{"formula": "PdSi (palladium monosilicide)", "sg": "Pnma, no. 62", "case": "free-standing 0.69 nm thick (010) film, 4 atomic layers thick, [100] transport at 300 K, states projected onto atom-centered spheres", "xc": "r2SCAN", "share of the ballistic conductance (layer 1 from the top, Pd/Si) [%]": 28.1, "share of the ballistic conductance (layer 2 from the top, Pd/Si) [%]": 21.9}
{"formula": "Pt2Si (diplatinum silicide)", "sg": "I4/mmm, no. 139", "case": "free-standing 1.89 nm thick (001) film, 13 atomic planes, both outermost planes Si, [010] transport at 300 K, from projections onto atom-centered spheres", "xc": "r2SCAN", "share of the ballistic conductance (layer 1 from the top, Si) [%]": 4.7, "share of the ballistic conductance (layer 2 from the top, Pt) [%]": 14.6, "share of the ballistic conductance (layer 3 from the top, Si) [%]": 1.2, "share of the ballistic conductance (layer 4 from the top, Pt) [%]": 13.9, "share of the ballistic conductance (layer 5 from the top, Si) [%]": 1.6, "share of the ballistic conductance (layer 6 from the top, Pt) [%]": 13.4}
{"formula": "Ni (nickel)", "sg": "Fm-3m, no. 225", "case": "free-standing 1.21 nm thick (100) film, 7 atomic layers thick, [011] transport at 300 K, states projected onto atom-centered spheres", "xc": "PBEsol", "share of the ballistic conductance (layer 1 from the top) [%]": 14.0, "share of the ballistic conductance (layer 2 from the top) [%]": 13.8, "share of the ballistic conductance (layer 3 from the top) [%]": 14.5, "share of the ballistic conductance (layer 4 from the top) [%]": 15.4}
{"formula": "Ni2Si (dinickel silicide)", "sg": "Pnma, no. 62", "case": "free-standing 1.05 nm diameter [010] nanowire, wire stoichiometry Ni20Si10, 30-atom 1D unit cell, axial current, 300 K, resolved by projection on spheres around the atoms", "xc": "r2SCAN", "remark": "magnetic here, unlike the bulk, perhaps spuriously; functionals differ widely on its moments; its moments gain little, and may vanish with more k-points", "share of the ballistic conductance (on the undercoordinated atoms) [%]": 67.0}